MS-PBEl gives the (11-20) surface of HfNiP (space group P63/mmc) (7.4 Å film) a DOS within ~0.2 eV of E_F of 0.627 states/eV per atom.